Calculated properties

At the r2SCAN molecular dynamics level, one impact of a neutral 8 eV He atom on bare W(100) (incident along the normal, on a line that passes 1.41 Å from W at the top and 1.74 Å from W at the top, slab at 0 K) (remark: not checked against measurements; one trajectory, not a mean) shows a number of broken bonds remaining in the slab of 0.00. According to r2SCAN molecular dynamics, one impact of a neutral 50 eV Ar atom on clean m-HfO₂(1̄11) (incident along the normal, aimed at a point 0.1 Å from the highest Hf atom, on a line that passes 1.69 Å from O at the top and 0.10 Å from Hf 0.9 Å below the top, slab at 0 K) (remark: not checked against measurements; the pseudopotentials make the closest collision's repulsion too high; one trajectory, not a mean) has a number of broken bonds remaining in the slab of 0.00. According to r2SCAN molecular dynamics, one impact of a neutral 4 eV Xe atom on pristine platinum (111) surface (incident angle 45° (0° = normal), undeflected path 1.72 Å from one Pt and 1.99 Å from a second, both in the topmost layer, sample at 0 K) (remark: not checked against measurements; one trajectory, not a mean) has a number of broken bonds remaining in the slab of 0.00. At the RPBE molecular dynamics level, one impact of a neutral 25 eV H atom on p(2×2) asymmetric-dimer model of clean Si(100) (normal impact on a slab at 0 K, aimed 0.1 Å away from the topmost Si, with a top Si atom 0.10 Å off the incident axis and another Si, 1.4 Å deep, 1.82 Å off it) (remark: not checked against measurements; the pseudopotentials make the closest collision's repulsion too low; one trajectory, not a mean) shows a number of the slab's bonds left broken (between the atoms that remain, after relaxing) of 0.00 and a number of new bonds in the slab (between the atoms that remain, after relaxing) of 0.00.